Simulation summary

ordered W₀.₅Mo₀.₅S₂ in P6̄m2, Liᵢ× center, 24-atom cell, from the pure elements / optB86b-vdW (remark: doubtful: it includes the strain energy of another functional's geometry) / E_form: -0.3 eV
MgO in Fm-3m, (110) surface, 4.5 Å film / PBEsol / ionization energy: 4.6 eV; vs experiment: MgO (Fm-3m): ionisation energy = 9.1 eV (UPS)
FeB-type hafnium monosilicide, (100) slab, 6.8 Å film / PBE (remark: doubtful: it includes the strain energy of another functional's geometry) / specific surface energy: 2.5 J/m^2
CdGeSe3 in R3m, sheet, 3 layers / rVV10 / electronic DOS in a window of about ±0.2 eV centered on the Fermi energy: 0.626 states/eV per atom
Bi2InSbS2Te4, sheet / HSE06 (remark: doubtful) / ionization energy: 5.6 eV
MoTaW in I4mm, Mo_Ta× center, 27-atom cell, from the pure elements / PBEsol / E_form: 0.4 eV
BiRbTe₂ in P6₃/mmc, V_Bi× center, 32-atom cell, from the pure elements / revPBE (remark: doubtful: it includes the strain energy of another functional's geometry) / E_form: 3.4 eV
LaSi₂Ti in Pmn2₁, (100) slab, 7.5 Å film / PBEsol / electronic DOS in a window of about ±0.2 eV centered on the Fermi energy: 0.797 states/eV per atom
Sn3GeSe8 in P-3m1 / PET-OMat-S+D3(BJ) (machine-learned potential) / mean atomic volume: 24 Å3/atom
Ta3HfTi4Si8 in Pmm2 / PET-OMat-S (machine-learned potential) / mean atomic volume: 16 Å3/atom
boron nitride, O_N center in a sheet, 1 in 16 / HSE06 (remark: doubtful) / total spin magnetic moment of the cell: 0.000 Bohr magnetons
MoN₂Ti in P3̄m1, (101̄0) slab, 9.8 Å film / PBE (remark: doubtful: it includes the strain energy of another functional's geometry) / specific surface energy: 1.9 J/m^2